Computed values

Task: estimate the WC result for AgCd2InSe4 in P1 (on the lattice of AgZn2InSe4) (remark: doubtful: the cells may differ in a second way, such as a distortion that only some of them made, so their differences needn't come from the stated change).
Answer: computed min. direct gap 0.441 eV

Q: What does DFT (PBE) give for TaNbMoC3 in Imm2 (remark: doubtful: it includes the strain energy of another functional's geometry)?
A: The ΔH_f is -0.40 eV atom⁻¹.

Task: estimate the DFT (PBE) result for GeSi2N4 in Pm.
Answer: hole eff. mass (directional harmonic avg.) 1.108 m₀

Q: What does SCAN give for sodium indate in P4mm (lattice parameters set to CuInO2 values) (remark: doubtful)?
A: The density of states within about 0.2 eV of the Fermi energy is 0.055 states/eV per atom.

Q: What does DFT (PBEsol) give for Sr2TiPbO6 in I4/m?
A: The computed energy band gap is 1.50 eV.

Task: estimate the r2SCAN meta-GGA result for HfSiC2 in P3m1.
Answer: density of states within about 0.4 eV of the Fermi energy 0.334 states/eV per atom

Q: What does DFT (PBE) give for PtRu3Ge2Si2 in Amm2?
A: The volumetric mass density is 10.12 g/cm3, the mean nearest-neighbour distance is 2.495 angstrom, the a-axis lattice constant is 3.722 angstrom, the cell parameter along the b axis is 5.852 angstrom, the c is 10.54 angstrom and the mean distance between the Ru site and its first-shell neighbors is 2.672 angstrom.

Q: What does PBE+U give for VWO5 in Pmn21 (without spin polarization) (remark: doubtful: it includes the strain energy of another functional's geometry)?
A: The relative energy vs. FM start is 879.7 meV per V atom.